Compound	Case	Theory	Remark	Result
an isolated pair of neutral Mg and Br atoms	lowest electronic state found, head-on collision, by centre-of-mass energy	scalar-relativistic PBE0	not checked against measurements	internuclear separation at closest approach for E = 1 eV 1.762 angstrom; internuclear separation at closest approach for E = 3 eV 1.677 angstrom; internuclear separation at closest approach for E = 10 eV 1.496 angstrom; internuclear separation at closest approach for E = 30 eV 1.247 angstrom; internuclear separation at closest approach for E = 100 eV 0.931 angstrom; internuclear separation at closest approach for E = 1000 eV 0.4746 angstrom
single gas-phase pair of neutral Tc atoms	lowest-lying state found, central collision (b = 0), energy in the centre-of-mass frame	scalar-relativistic r²SCAN	not checked against measurements; r2SCAN's free Tc atom has a configuration that isn't the lowest in CCSD(T)	internuclear separation at closest approach for E = 1 eV 1.625 angstrom; internuclear separation at closest approach for E = 3 eV 1.575 angstrom; internuclear separation at closest approach for E = 10 eV 1.470 angstrom; internuclear separation at closest approach for E = 30 eV 1.319 angstrom; internuclear separation at closest approach for E = 100 eV 1.109 angstrom; internuclear separation at closest approach for E = 300 eV 0.903 angstrom
an isolated pair of neutral Cd and Hg atoms	lowest electronic state found, head-on collision, by centre-of-mass energy	scalar-relativistic ωB97M-V	not checked against measurements	internuclear separation at closest approach for E = 1000 eV 0.760 angstrom; internuclear separation at closest approach for E = 3000 eV 0.558 angstrom
pair of neutral F and Ge atoms in vacuum	lowest-lying state found, central collision (b = 0), energy in the centre-of-mass frame	scalar-relativistic r²SCAN	not checked against measurements	internuclear separation at closest approach for E = 1 eV 1.304 angstrom; internuclear separation at closest approach for E = 3 eV 1.263 angstrom; internuclear separation at closest approach for E = 10 eV 1.169 angstrom; internuclear separation at closest approach for E = 30 eV 1.028 angstrom; internuclear separation at closest approach for E = 100 eV 0.830 angstrom; internuclear separation at closest approach for E = 300 eV 0.615 angstrom
pair of neutral Na and Fe atoms in vacuum	lowest-lying state found, central collision (b = 0), energy in the centre-of-mass frame	scalar-relativistic LDA	not checked against measurements	internuclear separation at closest approach for E = 1 eV 1.758 angstrom; internuclear separation at closest approach for E = 3 eV 1.588 angstrom; internuclear separation at closest approach for E = 10 eV 1.339 angstrom; internuclear separation at closest approach for E = 30 eV 1.102 angstrom; internuclear separation at closest approach for E = 100 eV 0.846 angstrom; internuclear separation at closest approach for E = 300 eV 0.611 angstrom
pair of neutral V and Pb atoms in vacuum	lowest-lying state found, central collision (b = 0), energy in the centre-of-mass frame	scalar-relativistic Hartree-Fock	not checked against measurements; lacks spin-orbit coupling, which matters here	internuclear separation at closest approach for E = 1 eV 2.267 angstrom; internuclear separation at closest approach for E = 3 eV 2.096 angstrom; internuclear separation at closest approach for E = 10 eV 1.790 angstrom; internuclear separation at closest approach for E = 30 eV 1.493 angstrom; internuclear separation at closest approach for E = 100 eV 1.175 angstrom
pair of neutral Pd and Pb atoms in vacuum	lowest-lying state found, central collision (b = 0), energy in the centre-of-mass frame	scalar-relativistic ωB97M-V	not checked against measurements; lacks spin-orbit coupling, which matters here	internuclear separation at closest approach for E = 1 eV 2.027 angstrom; internuclear separation at closest approach for E = 3 eV 1.931 angstrom; internuclear separation at closest approach for E = 10 eV 1.757 angstrom; internuclear separation at closest approach for E = 30 eV 1.542 angstrom; internuclear separation at closest approach for E = 100 eV 1.270 angstrom
an isolated pair of neutral F and Zr atoms	lowest electronic state found, head-on collision, by centre-of-mass energy	scalar-relativistic CCSD(T)	not checked against measurements	internuclear separation at closest approach for E = 1 eV 1.383 angstrom; internuclear separation at closest approach for E = 3 eV 1.342 angstrom; internuclear separation at closest approach for E = 10 eV 1.240 angstrom; internuclear separation at closest approach for E = 30 eV 1.077 angstrom; internuclear separation at closest approach for E = 100 eV 0.856 angstrom; internuclear separation at closest approach for E = 300 eV 0.661 angstrom
pair of neutral Pt and Hg atoms in vacuum	lowest-lying state found, central collision (b = 0), energy in the centre-of-mass frame	scalar-relativistic MP2	not checked against measurements	internuclear separation at closest approach for E = 300 eV 1.043 angstrom
pair of neutral B and Cr atoms in vacuum	lowest-lying state found, central collision (b = 0), energy in the centre-of-mass frame	scalar-relativistic CCSD(T)	not checked against measurements	internuclear separation at closest approach for E = 1000 eV 0.310 angstrom; internuclear separation at closest approach for E = 3000 eV 0.1877 angstrom
pair of neutral B and Mg atoms in vacuum	lowest-lying state found, central collision (b = 0), energy in the centre-of-mass frame	scalar-relativistic MP2	not checked against measurements	internuclear separation at closest approach for E = 1 eV 1.801 angstrom; internuclear separation at closest approach for E = 3 eV 1.565 angstrom; internuclear separation at closest approach for E = 10 eV 1.260 angstrom; internuclear separation at closest approach for E = 30 eV 0.918 angstrom; internuclear separation at closest approach for E = 100 eV 0.625 angstrom; internuclear separation at closest approach for E = 300 eV 0.4296 angstrom
pair of neutral Mo and Hg atoms in vacuum	lowest-lying state found, central collision (b = 0), energy in the centre-of-mass frame	scalar-relativistic LDA	not checked against measurements	internuclear separation at closest approach for E = 1000 eV 0.737 angstrom; internuclear separation at closest approach for E = 3000 eV 0.538 angstrom
an isolated pair of neutral S and Zn atoms	lowest electronic state found, head-on collision, by centre-of-mass energy	scalar-relativistic PBE0	not checked against measurements	internuclear separation at closest approach for E = 1 eV 1.653 angstrom; internuclear separation at closest approach for E = 3 eV 1.561 angstrom; internuclear separation at closest approach for E = 10 eV 1.387 angstrom; internuclear separation at closest approach for E = 30 eV 1.168 angstrom; internuclear separation at closest approach for E = 100 eV 0.902 angstrom; internuclear separation at closest approach for E = 300 eV 0.693 angstrom
an isolated pair of neutral Re and Pb atoms	lowest electronic state found, head-on collision, by centre-of-mass energy	scalar-relativistic ωB97M-V	not checked against measurements; lacks spin-orbit coupling, which matters here	internuclear separation at closest approach for E = 1 eV 2.136 angstrom; internuclear separation at closest approach for E = 3 eV 2.027 angstrom; internuclear separation at closest approach for E = 10 eV 1.829 angstrom; internuclear separation at closest approach for E = 30 eV 1.593 angstrom; internuclear separation at closest approach for E = 100 eV 1.297 angstrom
pair of neutral Sc and Mn atoms in vacuum	lowest-lying state found, central collision (b = 0), energy in the centre-of-mass frame	scalar-relativistic PBE0	not checked against measurements	internuclear separation at closest approach for E = 1000 eV 0.4994 angstrom; internuclear separation at closest approach for E = 3000 eV 0.3337 angstrom
pair of neutral Na and Al atoms in vacuum	lowest-lying state found, central collision (b = 0), energy in the centre-of-mass frame	scalar-relativistic PBE0	not checked against measurements	internuclear separation at closest approach for E = 1000 eV 0.3445 angstrom; internuclear separation at closest approach for E = 3000 eV 0.2108 angstrom
pair of neutral Kr and Rh atoms in vacuum	lowest-lying state found, central collision (b = 0), energy in the centre-of-mass frame	scalar-relativistic LDA	not checked against measurements	internuclear separation at closest approach for E = 1 eV 1.939 angstrom; internuclear separation at closest approach for E = 3 eV 1.822 angstrom; internuclear separation at closest approach for E = 10 eV 1.617 angstrom; internuclear separation at closest approach for E = 30 eV 1.390 angstrom; internuclear separation at closest approach for E = 100 eV 1.129 angstrom; internuclear separation at closest approach for E = 300 eV 0.899 angstrom
an isolated pair of neutral Co and Kr atoms	lowest electronic state found, head-on collision, by centre-of-mass energy	scalar-relativistic PBE0	not checked against measurements	internuclear separation at closest approach for E = 1 eV 2.158 angstrom; internuclear separation at closest approach for E = 3 eV 1.848 angstrom; internuclear separation at closest approach for E = 10 eV 1.544 angstrom; internuclear separation at closest approach for E = 30 eV 1.290 angstrom; internuclear separation at closest approach for E = 100 eV 1.017 angstrom; internuclear separation at closest approach for E = 300 eV 0.800 angstrom
pair of neutral Ag and La atoms in vacuum	lowest-lying state found, central collision (b = 0), energy in the centre-of-mass frame	scalar-relativistic r²SCAN	not checked against measurements	internuclear separation at closest approach for E = 300 eV 0.979 angstrom; internuclear separation at closest approach for E = 1000 eV 0.726 angstrom; internuclear separation at closest approach for E = 3000 eV 0.527 angstrom
pair of neutral Cu and Se atoms in vacuum	lowest-lying state found, central collision (b = 0), energy in the centre-of-mass frame	scalar-relativistic Hartree-Fock	not checked against measurements	internuclear separation at closest approach for E = 1 eV 1.820 angstrom; internuclear separation at closest approach for E = 3 eV 1.697 angstrom; internuclear separation at closest approach for E = 10 eV 1.487 angstrom; internuclear separation at closest approach for E = 30 eV 1.255 angstrom; internuclear separation at closest approach for E = 100 eV 0.999 angstrom; internuclear separation at closest approach for E = 300 eV 0.796 angstrom
pair of neutral B and F atoms in vacuum	lowest-lying state found, central collision (b = 0), energy in the centre-of-mass frame	scalar-relativistic MP2	not checked against measurements	internuclear separation at closest approach for E = 1000 eV 0.2101 angstrom; internuclear separation at closest approach for E = 3000 eV 0.113 angstrom
an isolated pair of neutral Cr and Zr atoms	lowest electronic state found, head-on collision, by centre-of-mass energy	scalar-relativistic CCSD(T)	not checked against measurements; less sure, as one determinant describes the pair poorly	internuclear separation at closest approach for E = 1 eV 1.655 angstrom; internuclear separation at closest approach for E = 3 eV 1.560 angstrom
an isolated pair of neutral Be and Br atoms	lowest electronic state found, head-on collision, by centre-of-mass energy	scalar-relativistic MP2	not checked against measurements	internuclear separation at closest approach for E = 1000 eV 0.3261 angstrom; internuclear separation at closest approach for E = 3000 eV 0.1928 angstrom
pair of neutral Ru and Te atoms in vacuum	lowest-lying state found, central collision (b = 0), energy in the centre-of-mass frame	scalar-relativistic ωB97M-V	not checked against measurements	internuclear separation at closest approach for E = 1000 eV 0.712 angstrom; internuclear separation at closest approach for E = 3000 eV 0.513 angstrom
pair of neutral Tc and Sb atoms in vacuum	lowest-lying state found, central collision (b = 0), energy in the centre-of-mass frame	scalar-relativistic CCSD(T)	not checked against measurements	internuclear separation at closest approach for E = 1 eV 2.001 angstrom; internuclear separation at closest approach for E = 3 eV 1.906 angstrom; internuclear separation at closest approach for E = 10 eV 1.732 angstrom; internuclear separation at closest approach for E = 100 eV 1.223 angstrom
pair of neutral Ar and Ba atoms in vacuum	lowest-lying state found, central collision (b = 0), energy in the centre-of-mass frame	scalar-relativistic MP2	not checked against measurements	internuclear separation at closest approach for E = 1 eV 2.584 angstrom; internuclear separation at closest approach for E = 3 eV 2.250 angstrom; internuclear separation at closest approach for E = 10 eV 1.886 angstrom; internuclear separation at closest approach for E = 30 eV 1.545 angstrom; internuclear separation at closest approach for E = 100 eV 1.184 angstrom; internuclear separation at closest approach for E = 300 eV 0.875 angstrom
pair of neutral S and Ge atoms in vacuum	lowest-lying state found, central collision (b = 0), energy in the centre-of-mass frame	scalar-relativistic Hartree-Fock	not checked against measurements	internuclear separation at closest approach for E = 1000 eV 0.503 angstrom; internuclear separation at closest approach for E = 3000 eV 0.332 angstrom
an isolated pair of neutral Cl and Br atoms	lowest electronic state found, head-on collision, by centre-of-mass energy	scalar-relativistic ωB97M-V	not checked against measurements	internuclear separation at closest approach for E = 1000 eV 0.526 angstrom; internuclear separation at closest approach for E = 3000 eV 0.3504 angstrom
pair of neutral Te and Cs atoms in vacuum	lowest-lying state found, central collision (b = 0), energy in the centre-of-mass frame	scalar-relativistic ωB97M-V	not checked against measurements	internuclear separation at closest approach for E = 1 eV 2.370 angstrom; internuclear separation at closest approach for E = 3 eV 2.237 angstrom; internuclear separation at closest approach for E = 10 eV 1.983 angstrom; internuclear separation at closest approach for E = 30 eV 1.680 angstrom; internuclear separation at closest approach for E = 100 eV 1.331 angstrom; internuclear separation at closest approach for E = 300 eV 1.031 angstrom
pair of neutral Ag and Au atoms in vacuum	lowest-lying state found, central collision (b = 0), energy in the centre-of-mass frame	scalar-relativistic ωB97M-V	not checked against measurements	internuclear separation at closest approach for E = 1000 eV 0.749 angstrom; internuclear separation at closest approach for E = 3000 eV 0.551 angstrom
an isolated pair of neutral Sn and Pb atoms	lowest electronic state found, head-on collision, by centre-of-mass energy	scalar-relativistic LDA	not checked against measurements	internuclear separation at closest approach for E = 300 eV 1.034 angstrom; internuclear separation at closest approach for E = 1000 eV 0.776 angstrom; internuclear separation at closest approach for E = 3000 eV 0.570 angstrom
pair of neutral Be and V atoms in vacuum	lowest-lying state found, central collision (b = 0), energy in the centre-of-mass frame	scalar-relativistic ωB97M-V	not checked against measurements	internuclear separation at closest approach for E = 1 eV 1.734 angstrom; internuclear separation at closest approach for E = 3 eV 1.503 angstrom; internuclear separation at closest approach for E = 10 eV 1.145 angstrom; internuclear separation at closest approach for E = 30 eV 0.902 angstrom; internuclear separation at closest approach for E = 100 eV 0.672 angstrom; internuclear separation at closest approach for E = 300 eV 0.4608 angstrom